* the gas-phase silylation BBr3 + SiH2Cl2 → BBr2SiHCl2 + HBr: ωB97M-V//ωB97X-D3(BJ) Eckart tunneling factor at the highest transition state (100 °C) 1.4, Eckart tunneling factor at the highest transition state (200 °C) 1.2, Eckart tunneling factor at the highest transition state (300 °C) 1.1, Eckart tunneling factor at the highest transition state (400 °C) 1.1
* GaN (gallium mononitride), Mn_Ga defect, orientation-averaged, defect charge +2, spin moment 2 μ_B, concentration 1·10²⁰ cm⁻³, neglecting scattering by free electrons and holes: PBEsol (partly with r²SCAN force constants) + T-matrix and Boltzmann transport (remark: the same calculation in r2SCAN missed its lab check on dopants that give free carriers; the defect's scattering is probably a little low; leaves out scattering by the defect's spin or reorientation; the change in the bonds probably reaches beyond the atoms calculated; from a small supercell, whose images affect the defect strongly) reduction of the lattice thermal conductivity at 300 K 35 %, added thermal resistivity at 300 K 2.3 m K/kW
* monoclinic zirconium(IV) oxide, H_i–Ca_Zr center, charge 0, spin 1/2, about C1 symmetry, nucleus: Zr with 7 O at 2.07 to 2.23 Å, 3.56 Å from the atom with the most spin, mean of 2 alike: PBEsol on HSE06 geometries (remark: this charge is never the stable one) quadrupole coupling eQVzz/h of ⁹¹Zr -21.3 MHz, net spin on the atom (in its Voronoi cell) -0.002 electrons
* Zn_Hf defect near the interface between amorphous HfO2 and the amorphous In3GaZn2O8 beneath it, 7-coordinated site (all O) in amorphous HfO2, 2.5 Å away from interface 2: HSE06 (remark: one site in one model) net spin moment (charge state -2) 0.00 μB, length of the Zn atom's shortest bond, to O (charge state -2) 2.060 Å, intrinsic atomic orbital (IAO) charge of the Zn atom (charge state -2) 1.53 e
* a-InGaZnO4 model prepared by cooling at 270 K/ps, In atom (bonded to 5 O; to 6 O without the defect; 3.96 Å from the defect) at an O vacancy with one H 4.0 Å away (charge -1; as H on metal; the missing O was bonded to 2 In and 1 Ga; the metals nearest to the vacant site are Zn at 1.7 Å, In at 2.0 Å, In at 2.5 Å, Zn at 3.0 Å and Ga at 3.5 Å): HSE06 on r²SCAN geometries (remark: such values missed their lab check, which had only other elements; a learned potential made the glass; it may ionize in a larger cell; metals trap two of the electrons, and in HSE06 such forms are almost never as stable as charge +1) quadrupole coupling C_Q of ¹¹⁵In -114 MHz
* amorphous In-Zn mixed oxide with a molar In-to-Zn ratio of 2:1, In atom (bonded to 6 O; 3.02 Å from the defect) at interstitial H (charge +1; as a hydroxyl; nearest metals In at 2.6 Å, In at 2.7 Å, In at 2.8 Å, In at 2.9 Å and In at 3.0 Å): r²SCAN (remark: such values missed their lab check, which had only other elements; a learned potential made the glass) quadrupole coupling C_Q of ¹¹⁵In 130 MHz, field-gradient asymmetry η 0.69
* 4H-carborundum, S_C–N_C center, most favourable atomic arrangement for each defect charge: DD-r²SCAN (remark: the pair may not be bound; not checked against measurements) lowest principal value of the elastic dipole (positive if it expands the crystal) (charge +2, Fermi level at the valence band top) 5.3 eV, middle principal value of the elastic dipole (positive if it expands the crystal) (charge +2, Fermi level at the valence band top) 13.3 eV, highest principal value of the elastic dipole (positive if it expands the crystal) (charge +2, Fermi level at the valence band top) 15.0 eV
* *SiH(CH3)3 → *Si(CH3)3 + *H on Mo(110) predosed with iodine to 5.3 atoms nm⁻², supercell area of 1.12 nm²: rev-vdW-DF2 (remark: this method missed its lab check on clean surfaces' barriers; the clean surface's value is doubtful; it binds differently on the clean surface) energy of the transition state less that on the clean surface, both relative to the gas 0.51 eV
* Si-H bond oxidation by ClO⁻ in water (Si cluster model Si(SiH3)F2-H), with 3 extra water molecules treated explicitly, 1 mol L⁻¹ etchant, oxidation via a multistep mechanism: LC-ωPBE-D3(BJ)/SMD//B3LYP-D4 (remark: this method missed its lab check; the change with temperature is unreliable; only the oxidant's O transfer was searched, and its Cl transfer may be much faster) log10 of the Eyring rate per bond in s⁻¹ (80 °C, 1 mol/L of etchant) 1.9
* cubic diamond (carbon), V_C–As_C center, total magnetic moment 2 μB for q = +1 and 1 μB for q = 0: DD-r²SCAN (remark: such values missed their lab check) relaxation energy (charge +1, from the geometry of charge 0) 0.09 eV, Huang Rhys factor (charge +1, from the geometry of charge 0) 0.85, effective phonon energy (charge +1, along the +1/0 configuration coordinate) 107 meV, relaxation energy (charge 0, from the geometry of charge +1) 0.09 eV, Huang Rhys factor (charge 0, from the geometry of charge +1) 0.82, effective phonon energy (charge 0, along the +1/0 configuration coordinate) 110 meV
* cubic Y2O3 in Ia-3, Ge on Y's site next to interstitial O, charge +2, spin 1/2, on the Y site with 6 O at a mean 2.28 Å, about C1 symmetry, nucleus: Ge with 5 O at 1.80 to 1.97 Å, part of the defect, 3.09 Å from the atom with the most spin: r²SCAN on HSE06 geometries (remark: the isotropic part lacks core polarization) isotropic ⁷³Ge hyperfine coupling a 1.83 MHz, axial ⁷³Ge hyperfine coupling b (A∥ = a + 2b) -0.08 MHz
* HF2⁻-mediated Si–Ge bond scission in the SiGe model cluster SiH2(GeH3)-GeH3 in water, 4 additional explicit waters, etchant concentration 1 mol/L, associative mechanism, alternative to the lowest-energy path located: PBE0-D3(BJ)/SMD//B3LYP-D4 (remark: this method missed its lab check; rough, as a constrained structure stands in for a saddle; ωB97M-V's barriers for Ge and SiGe are far above those from measured etch rates) Gibbs energy barrier at 25 °C (largest rise from the reactants or any minimum reached first) 95.6 kJ/mol
* (100) germanium with a 2×1 dimer reconstruction and every dimer atom singly F-terminated, etch step (*Ge)2GeF2 + H2O(g) → (*Ge)GeF2(OH) + *GeH (H2O breaking the Ge-Ge back bond; once the site has reacted with 1 F2), cell area 1.28 nm²: r²SCAN+rVV10 Ge-O distance at the transition state (a bond that the reaction forms) 1.82 Å, Ge-H distance at the transition state (a bond that the reaction forms) 1.72 Å, O-H distance at the transition state (a bond that the reaction breaks) 1.33 Å, Ge-Ge distance at the transition state (a bond that the reaction breaks) 3.87 Å, lower bound on the transition state's imaginary frequency 795 cm-1
* cubic ordered Mg0.125Zn0.875Se in F-43m, C_Mg defect, ordered phase of the alloy: r²SCAN with HSE06 band edges (remark: a further charge may be stable) highest stable charge 2 e, lowest stable charge 0.00 e
* CO⁺ + PtCl2(CO) + 2e⁻ fragmentation channel of gas-phase PtCl2(CO)2 under electron impact: CCSD(T)//ωB97X-D3(BJ) (remark: not checked against measurements) thermochemical threshold energy at 0 K 15.77 eV
* gaseous GeHEt3, name: triethylgermane: binary-encounter-Bethe (BEB) theory on G0W0 levels//ωB97X-D3(BJ) (remark: not checked against measurements) total electron-impact ionization cross section at 70 eV 22.6 Å², total electron-impact ionization cross section at 100 eV 21.7 Å², total electron-impact ionization cross section at 200 eV 16.7 Å², total electron-impact ionization cross section at 500 eV 9.59 Å², total electron-impact ionization cross section at 1000 eV 5.75 Å²
* cubic AlAs (aluminium arsenide) in F-43m, beryllium on the aluminum sublattice at the As-core 30° Shockley partial dislocation, Burgers vector 1/6⟨112⟩, line along ⟨110⟩, glide plane (111), core structure: glide set, with its core atoms paired along the line, one defect per 16.1 Å of line: r²SCAN distance from Be to its nearest atom (in the bulk, charge -1) 2.31 Å, Löwdin charge of Be (in the bulk, charge -1) 1.38 e
* Si–N bond cleavage in SiF3-N(SiH3)2 (silicon nitride cluster model) via acid hydrolysis with aqueous H3O⁺, etchant 1 mol dm⁻³, 1 additional explicit solvent water, associative mechanism: PBE0-D3(BJ)/SMD//B3LYP-D4 (remark: this method missed its lab check; with so few waters the barrier may be far off; ωB97M-V's Si-N barriers are far below those from measured etch rates) Gibbs energy barrier at 25 °C (largest rise from the reactants or any minimum reached first) 93.7 kJ/mol, log10 of the Eyring rate per bond in s⁻¹ (25 °C, 1 mol/L of etchant) -3.6
* solid La(iPr-guan)3, molecular crystal, space group C2/c, 4 formula units per primitive cell, hypothetical packing copied from the Nd analogue: rev-vdW-DF2 (remark: this method missed its lab check on differences between like compounds; this functional's sublimation energies depend on the pseudopotentials) static sublimation energy (no vibrations) 154.5 kJ/mol, sublimation enthalpy at 298 K (estimated as the static energy minus 2RT) 149.5 kJ/mol, energy to separate the crystal into unrelaxed molecules 166.5 kJ/mol, energy change of a free molecule on relaxing from its shape in the crystal -12.0 kJ/mol
* H diffusion along the coincidence interface of Mo(110) with bcc Ta(110), near-coincidence match 9:8, rotated through 19.5°, Ta layer strained in plane by 1.1% and 1.1%: RPBE (remark: the same calculation in r2SCAN missed its lab check; an idealized interface; an atom of the conductor has entered the other material) energy of the substitutional H above the most stable state of H there 1.02 eV
* AlN (aluminium nitride), Ti_Al–Hf_Al center, charge 0, spin 1, about C1 symmetry, nucleus: Al with 4 N at 1.82 to 1.90 Å, 3.23 Å from the atom with the most spin: HSE06 quadrupole coupling eQVzz/h of ²⁷Al 3.05 MHz, field-gradient asymmetry η 0.28, net spin on the atom (in its Voronoi cell) 0.013 electrons, net s spin on the atom (in its PAW sphere) 0.005 electrons, net p spin on the atom (in its PAW sphere) 0.006 electrons, net d spin on the atom (in its PAW sphere) 0.002 electrons
* F-43m SiGe host with oxygen incorporated at 1.56% of the silicon lattice positions (3.7×10²⁰ cm⁻³), ordered alloy, neutral dopants in a periodic supercell, undoped r2SCAN lattice parameters, 3m site symmetry, without SOC: LAK on r²SCAN geometries (remark: not checked against measurements; another form is close in energy, and other methods may prefer it) calculated mean energy of the impurity band in the gap (above the valence band edge) 0.85 eV, calculated bottom of the impurity band in the gap (above the valence band edge) 0.60 eV, calculated top of the impurity band in the gap (above the valence band edge) 0.98 eV, filling of the impurity band in the gap 0.0 %, share on O of the impurity band in the gap 5 %, share on O's neighbors of the impurity band in the gap 46 %
* amorphous In-Ga-Zn-O (In:Ga:Zn = 5:1:3), O atom (bonded to 2 In and 1 Zn; 3.04 Å from the defect) at interstitial H (charge -1; as a hydroxyl; nearest metals Zn at 2.4 Å, Zn at 2.5 Å, In at 2.7 Å, In at 3.0 Å and Zn at 3.1 Å): r²SCAN (remark: such values missed their lab check; a learned potential made the glass; it may ionize in a larger cell; metals trap two of the electrons, and in HSE06 such forms are almost never as stable as charge +1) quadrupole coupling C_Q of ¹⁷O 4.06 MHz, field-gradient asymmetry η 0.33
* amorphous In-Ga mixed oxide with a molar In-to-Ga ratio of 2:1, O atom (bonded to 1 In and 2 Ga; 3.44 Å from the defect) at an O vacancy holding one H (charge -1; as H on metal; the missing O was bonded to 2 In and 1 Ga; nearest metals Ga at 1.6 Å, In at 1.9 Å, In at 2.4 Å, In at 3.1 Å and Ga at 3.1 Å): r²SCAN (remark: not checked against measurements; a learned potential made the glass; metals trap two of the electrons, and in HSE06 such forms are almost never as stable as charge +1; without the cell's charged background, about 0.2 eV higher per unit of positive charge; with the core hole its sign may differ) initial-state O 1s binding-energy shift (relative to its element's mean in the defect-free film) -0.04 eV, initial-state O 1s binding-energy shift (relative to the same atom without the defect) -0.12 eV
* As2Se3 (amorphous), reaction Se-Se + HCl → Se-Cl + H-Se of one molecule with one Se-Se bond, one 2.36 Å site chosen for a low transition-state energy, attacked Se having 1 Se and 1 As nearest neighbours, leaving Se having 1 Se and 1 As, at an angle of 99° to the bond: PBE0-D3(BJ) on r²SCAN+rVV10 geometries (remark: barely checked against measurements; a learned potential made the glass; other bonds change too; probably about 0.2 eV too low, to judge by coupled cluster on molecules; the highest of 2 saddles; a higher saddle may lie on the way) transition-state energy (relative to the free gas and the empty glass) 1.01 eV, activation barrier (from the molecule's lowest state beside the bond) 0.90 eV
* free-standing (100) slab of tetragonal (P42/nmc) Hf0.5Zr0.5O2 with 8 cation layers, 3.6 x 3.6 x 5.2 Å reference cell for hkl, interleaved Hf and Zr planes, top and bottom surfaces each with 5 H2O adsorbed per 37 Å² cell: r²SCAN+rVV10 (remark: not checked against measurements; it may have no barrier to the lower form; some molecules are loosely bound and turn easily; sensitive to the arrangement of H; only metastable) magnitude of the difference between its faces' vacuum levels 0.02 eV
* the gas-phase protolysis MoF5 + N2H4 → Mo(NH2NH)F4 + HF: ωB97X-D3(BJ) activation entropy at 298 K and 1 bar (from separated reactants, doublet path) -189.8 J/(mol K), zero-point contribution to the activation enthalpy (from separated reactants, doublet path) -1.2 kJ/mol
* amorphous In-Zn mixed oxide with a molar In-to-Zn ratio of 1:1, In atom (bonded to 5 O at 2.03 to 2.18 Å), undefected host, quenched structure no. 5: LAK on r²SCAN geometries (remark: such values missed their lab check, which had only other elements; a learned potential made the glass) quadrupole coupling C_Q of ¹¹⁵In -155 MHz
* alpha-quartz silicon(IV) oxide in P3_221, N_O–C_O center, most favourable atomic arrangement for each defect charge: DD-r²SCAN (remark: depends on the cell's size; not checked against measurements) pressure coefficient of the transition level's height above the valence band (+1/0) 53 meV/GPa, pressure coefficient of the transition level's depth below the conduction band (+1/0) 76 meV/GPa
* cubic GaP (gallium monophosphide) in F-43m, Ni on Ga's site at the P core of the perfect 60° dislocation, Burgers vector 1/2⟨110⟩, line along ⟨110⟩, glide plane (111), core structure: glide set, with a 5/7 ring and a single period, one defect per 15.4 Å of line: r²SCAN distance from Ni to its nearest atom (at the core, charge +1) 2.16 Å, Löwdin charge of Ni (at the core, charge +1) 0.60 e, distance of its best site from the core's centre (charge +1) 2.9 Å, excess Voronoi volume of its best site in the clean core (charge +1) -6.5 %
* *BH3 → *BH2 + *H on Ir(211) predosed with boron to 3.7 atoms nm⁻², supercell area of 1.09 nm²: RPBE//rev-vdW-DF2 (remark: no saddle was found on the path; the top lies below the separated reactants or products) energy of the proposed path's top relative to the gas-phase reactant -2.40 eV
* monoclinic gallium sesquioxide, V_O–Hf_Ga center, occupying the Ga(6 O, mean 2.00 Å) and O(4 Ga, mean 2.01 Å) sites, net magnetization 1 μB in charge state +2 and 0 μB in charge state +1, metastable configuration in charge states +2 and +1: HISS (remark: one charge is never the lowest (negative U); the pair isn't bound at some charges; the host also self-traps holes; such values missed their lab check) emission width at 0 K (hole capture at charge +1) 0.52 eV